First-principles data

Q: What does rev-vdW-DF2 give for monoclinic InGaSeTe [Cm] (remark: doubtful: the gap is so narrow that the bands may be crossed or inverted)?
A: The calculated band gap is 0.1 eV.

Q: What does PBE0@PBE give for InI [Cmcm]?
A: The calculated band gap is 1.9 eV.

Task: estimate the rev-vdW-DF2 result for a 2D slab of rhombohedral FeBi2Se4 [R-3m] (1L nanosheet).
Answer: calculated band gap 0.0 eV

Task: estimate the DFT-LDA result for orthorhombic SnGe [Pmm2].
Answer: calculated band gap 0.0 eV

Task: estimate the HSE06@PBE result for tetragonal Li2PtF6 [P42/mnm].
Answer: calculated band gap 4.7 eV

Q: What does GGA-PBEsol give for the (010) surface of SnGe4Se2Te3 [Cm] (4.1 Å film)?
A: The calculated band gap is 0.6 eV.

Q: What does GGA-PBE give for the beta-SiC(110) surface (film thickness: 9.2 Å, termination: H)?
A: The calculated band gap is 2.0 eV.
Measurements on bulk SiC (3C, F-43m) find a band gap of 2.2 eV (298 K).

Q: What does HSE06@PBE give for a (001) slab of ZrSiO4 (roughly 8 Å in thickness, outermost O sites occupied by Se)?
A: The calculated band gap is 1.2 eV.